Simulation summary

cubic Co1 Fe4 In4 Ir3 Ti4 (space group P-43m); OFR2 (remark: doubtful: it includes the strain energy of another functional's geometry); mixing energy relative to TiFeIrIn and TiFeCoIn in the F-43m structure 42.87 meV atom⁻¹